Simulation summary

A neutral Cd<sub>Na</sub> center (site 1 of 2) in monoclinic Na<sub>3</sub>Li<sub>3</sub>CdBr<sub>8</sub> [C2/m] (30-site supercell, all Δμ = 0 relative to the elemental phases) was studied in PBEsol, where its E<sub>f</sub> equals 3.22 eV.
A neutral v<sub>Mg</sub> center in rhombohedral MgHgTe<sub>2</sub> [R3m] (28-site supercell, all Δμ = 0 relative to the elemental phases) was studied in r²SCAN, where its E<sub>f</sub> equals 3.87 eV.
Within PBEsol, a neutral Ar interstitial in CrB-type YbSi [Cmcm] (32-atom cell, Yb-rich) is found to have an E<sub>f</sub> of 4.29 eV.
Within SevenNet-l3i5 (machine-learned potential), a neutral Si-on-Sn antisite in SnSi2Ge3 [Imm2] (30-atom cell, from the pure elements) is found to have an E<sub>f</sub> of -0.08 eV.
A neutral H<sub>i</sub> center in orthorhombic SnSiO<sub>4</sub> [C222<sub>1</sub>] (24-site supercell, all Δμ = 0 relative to the elemental phases) was studied in SCAN (remark: doubtful: it includes the strain energy of another functional's geometry), where its E<sub>f</sub> equals 0.58 eV.
Within PBEsol, a neutral v<sub>N</sub> center (next to 6 Sc) in trigonal ScInN<sub>2</sub> [P-3m1] (36-site supercell, all Δμ = 0 relative to the elemental phases) is found to have an E<sub>f</sub> of 3.76 eV.
Within PBEsol, a neutral O vacancy (site 2 of 4) in Bi2Al4O9 [Pbam] (30-atom cell, from the pure elements) (remark: doubtful: it includes the strain energy of another functional's geometry) is found to have an E<sub>f</sub> of 6.56 eV.
A neutral Al<sub>i</sub> center in layered hexagonal AlN (48-atom supercell, N-rich conditions) was studied in r²SCAN (remark: doubtful: it includes the strain energy of another functional's geometry), where its E<sub>f</sub> equals 15.30 eV.
A neutral v<sub>In</sub> center (site 1 of 2) in trigonal In<sub>2</sub>GaSb<sub>3</sub> [P3m1] (24-site supercell, all Δμ = 0 relative to the elemental phases) was studied in PBE+D3 (remark: doubtful: it includes the strain energy of another functional's geometry), where its E<sub>f</sub> equals 1.96 eV.
Within r²SCAN, a neutral v<sub>Mo</sub> center in C15 ZrMo<sub>2</sub> [Fd-3m] (24-atom supercell, Mo-rich conditions) is found to have an E<sub>f</sub> of 3.64 eV.
A neutral v<sub>Zn</sub> center (site 3 of 4) in 8H-ZnS (48-atom supercell, Zn-rich conditions) was studied in revPBE+D3(BJ) (remark: doubtful: it includes the strain energy of another functional's geometry), where its E<sub>f</sub> equals 4.22 eV.
Within PBEsol, a neutral H<sub>i</sub> center in monoclinic Zn<sub>6</sub>S<sub>5</sub>Se [Cm] (24-site supercell, all Δμ = 0 relative to the elemental phases) (remark: doubtful: it includes the strain energy of another functional's geometry) is found to have an E<sub>f</sub> of 2.09 eV.
Within r²SCAN, a neutral P-on-Ga antisite in In2GaAlP4 [R3m] (32-atom cell, from the pure elements) (remark: doubtful: it includes the strain energy of another functional's geometry) is found to have an E<sub>f</sub> of 2.78 eV.
A neutral Sn<sub>Se</sub> center (site 3 of 3) in trigonal Sn<sub>4</sub>S<sub>5</sub>Se<sub>3</sub> [P3m1] (36-site supercell, all Δμ = 0 relative to the elemental phases) was studied in LDA, where its E<sub>f</sub> equals 1.15 eV.
A neutral O<sub>i</sub> center in tetragonal HfGeSi<sub>4</sub>N<sub>8</sub> [I-4] (28-site supercell, all Δμ = 0 relative to the elemental phases) was studied in r²SCAN (remark: doubtful: it includes the strain energy of another functional's geometry), where its E<sub>f</sub> equals -0.03 eV.
A neutral v<sub>Ga</sub> center in trigonal LiGaS<sub>2</sub> [P3m1] (36-site supercell, all Δμ = 0 relative to the elemental phases) was studied in PET-OMat-S+D3(BJ) (machine-learned potential), where its E<sub>f</sub> equals 4.30 eV.